crystal	system	functional	remark	enthalpy at 298 K with respect to the infinitely separated reactants [kJ/mol]
entrance-channel complex of the gas-phase NbI5 + CH3OH → Nb(CH3O)I4 + HI protolysis	singlet state	PW6B95-D3(BJ)//ωB97X-D3(BJ)	not checked against measurements	-66.1
pre-reaction complex of the gas-phase ligand exchange Rh(CH2CHCH2)(CO)2 + AlCl3 → RhCl(CO)2 + Al(CH2CHCH2)Cl2	singlet state	PBE0-D3(BJ)//ωB97X-D3(BJ)	not checked against measurements	-103.6
intermediate of the gas-phase ligand exchange NbF5 + Al(N(CH3)2)3 → Nb(N(CH3)2)F4 + Al(N(CH3)2)2F	singlet, with both the reactant and the product bonds	PW6B95-D3(BJ)//ωB97X-D3(BJ)	not checked against measurements	-174.6
RuOF3···HF complex in the exit channel of the gas-phase abstraction reaction between RuOF4 and atomic hydrogen	S = 1/2	PW6B95-D3(BJ)//ωB97X-D3(BJ)	not checked against measurements	-324.0
the reactant complex of the gas-phase reaction Zr(N(CH3)2)4 + Si(NH2)4 → Zr(NHSi(NH2)3)(N(CH3)2)3 + HN(CH3)2	singlet; second reactant: a molecular model of an amino group; surface modeled: silicon nitride	ωB97M-V//ωB97X-D3(BJ)	not checked against measurements	-73.3
reactant complex of the gas-phase protolysis Rh(acac)(cod) + HCOOH → Rh(HCOO)(cod) + Hacac	singlet; Hacac: acetylacetone (enol), acac: acetylacetonate, cod: 1,5-cyclooctadiene	ωB97M-V//ωB97X-D3(BJ)	not checked against measurements	-40.2
the reactant complex of the gas-phase protolysis Ir(EtCp)(cod) + HCOOH → Ir(HCOO)(cod) + EtCpH	singlet; EtCpH: 1-ethylcyclopentadiene, cod: 1,5-cyclooctadiene	PBE0-D3(BJ)//ωB97X-D3(BJ)	not checked against measurements	-37.6
the reactant complex of the gas-phase abstraction Zn(C2H5)2 + H → Zn(CH3CH)(C2H5) + H2	doublet	PW6B95-D3(BJ)//ωB97X-D3(BJ)	not checked against measurements	-72.8
complex formed between MoOF4 and HOSiH2OSiH2OH in the gas phase before they react to yield MoO(OSiH2OSiH2OH)F3 and HF	singlet; path: proton relay through the neighboring OH; second reactant: a molecular model of a pair of neighbouring silanols; surface modeled: silica	PW6B95-D3(BJ)//ωB97X-D3(BJ)	not checked against measurements	-76.8
reactant-complex minimum on the gas-phase potential energy surface for MoO2Br2 + cyclo[OSiH2OSiH2] → MoO2(OSiH2OSiH2Br)Br	singlet; second reactant: a molecular model of a siloxane ring of two Si; surface modeled: silica	ωB97M-V//ωB97X-D3(BJ)	not checked against measurements	-56.0
the product complex of the gas-phase reaction Hf(CH3O)3Cp + Si(OH)2(OSiH3)2 → Hf(OSi(OH)(OSiH3)2)(CH3O)2Cp + CH3OH	singlet; second reactant: a molecular model of a geminal silanol; surface modeled: silica	PW6B95-D3(BJ)//ωB97X-D3(BJ)	not checked against measurements	-89.0
reactant complex of the gas-phase reaction Al(CH3CH(CH3)O)(CH3)2 + HOSiH2OSiH2OH → Al(OSiH2OSiH2OH)(CH3CH(CH3)O)(CH3) + CH4	singlet; second reactant: a molecular model of a pair of neighbouring silanols; surface modeled: silica	r2SCAN-D4//ωB97X-D3(BJ)	not checked against measurements	-122.9
the reactant complex of the gas-phase insertion RuCl2(CO)3 + SiH2 → Ru(SiH2Cl)Cl(CO)3	singlet	r2SCAN-D4//ωB97X-D3(BJ)	not checked against measurements	-225.1
the product complex of the gas-phase ligand exchange MoO2(acac)2 + Si2H6 → MoH(O)2(acac) + CH3C(O)CHC(CH3)OSiH2SiH3	singlet; acac: acetylacetonate	r2SCAN-D4//ωB97X-D3(BJ)	not checked against measurements	49.3
gas-phase pre-insertion complex of SiH3CH3 and SiH2 leading to CH3SiH2SiH3	singlet state	PBE0-D3(BJ)//ωB97X-D3(BJ)	not checked against measurements	-74.5
product adduct of MoO2Br and SiBr(OSiH3)3 resulting from the gas-phase reaction between MoO2Br2 and Si(OSiH3)3	doublet; second reactant: a molecular model of an E′ centre, which is a threefold Si with an unpaired electron; surface modeled: silica	PBE0-D3(BJ)//ωB97X-D3(BJ)	not checked against measurements	-173.4